DFT results

amorphous oxide of In and Zn in the atomic ratio 2:1, O atom (of a hydroxyl; neighbours Zn at 2.14 Å (which has 5 O), In at 2.17 Å (6 O), In at 2.22 Å (6 O); H at 0.980 Å; 0.98 Å from the defect) at interstitial H (charge +1; as a hydroxyl; nearest metals In at 2.6 Å, In at 2.6 Å, Zn at 2.7 Å, Zn at 2.8 Å and Zn at 3.0 Å), broadened by 1 eV, energy scale aligned to the experimental peak of ZnO; r2SCAN with half a core hole (remark: not checked against measurements; a learned potential made the glass; includes a lasting rearrangement of the glass); cross section at the 1st of 2 maxima in the O K-edge NEXAFS spectrum: 1.18 Mb; O K-edge absorption cross section at the 2nd of 2 peaks: 1.10 Mb
amorphous mixed oxide of indium, gallium and zinc in the atomic proportions 2:3:1, O atom (bonded to 3 Ga; 2.52 Å from the defect) at interstitial H (charge -1; as H on metal; nearest metals In at 1.8 Å, Ga at 1.9 Å, In at 2.5 Å, Zn at 2.6 Å and In at 3.2 Å); DFT-r2SCAN (remark: not checked against measurements; a learned potential made the glass; usually not the lowest form at this charge; without the cell's charged background, about 0.2 eV higher per unit of positive charge; with the core hole its sign may differ); initial-state ΔBE(O 1s) vs. the O mean in the defect-free film: 0.05 eV; O 1s binding energy shift in the initial-state approximation, relative to the same atom without the defect: -0.10 eV
near-interface O vacancy with F incorporated in an amorphous Al2O3/bixbyite In2O3(001) stack, 0.0 Å into the a-Al2O3 from interface 2; DFT-r2SCAN (remark: one site in one model; shallow levels aren't counted); charge state q of lowest formation energy for EF from VBM to CBM of bixbyite In2O3: 1 e
amorphous oxide of In and Ga in the atomic ratio 1:1, Ga atom (bonded to 5 O at 1.86 to 2.08 Å) (the higher in coupling of 2 such), non-defective cell, melt-quench realization 6; r2SCAN with semicore states (remark: such values missed their lab check; a learned potential made the glass); NQCC C_Q for Ga-71: 26.8 MHz
BPSG with an atomic ratio B:P:Si = 3:2:14 (modeled as Si28B6P4O75), reaction B-O + HBr → B-Br + H-O of one molecule with one B-O bond, for cleavage of one typical 1.35 Å bond between the B under attack (bound to 3 O) and the departing O (bound to 1 B and 1 Si, bond angle 142°); r2SCAN on r2SCAN+rVV10 geometries (remark: the same calculation in r2SCAN+rVV10 missed its lab check on reaction energies; the glass is a bond-switching model); ΔrE relative to the infinitely separated molecule and glass, negative if exoergic: 1.13 eV
RP Sr4Sn3O10, P21/c, cell relaxed at zero pressure; r2SCAN+rVV10 (remark: not checked against measurements; the Ruddlesden-Popper cell can't hold tilts that may lower it); effective number of neighbours coordinating tin: 6; maximum displacement d_max of Sn from its ideal site: 0.08 Å; maximum displacement d_max of O from its ideal site: 0.39 Å
bare Rh(111) slab, surface Rh atom (bonded to 9 Rh, and to Cl of the adsorbate; 0.1 Å above the adsorbate-free surface's top heavy atom; one of 2 alike) beside intact adsorbed GaCl3, coverage = 1.01/nm2; r2SCAN on r2SCAN+rVV10 geometries (remark: at best metastable, as a reacted form is lower); Bader charge on Rh in the ground state: 0.09 e; q_Bader(Rh) with the core hole (hole charge included): -0.04 e
O(Hf)2 dangling-bond defect near the a-HfO2/ML-WS2 interface, 1.2 Å into the a-HfO2 from interface 2; HSE06+D3(BJ) (remark: one site in one model; one charge is only metastable; this method missed its lab check); 0/-1 transition energy above the valence-band top of single-layer WS2: -0.18 eV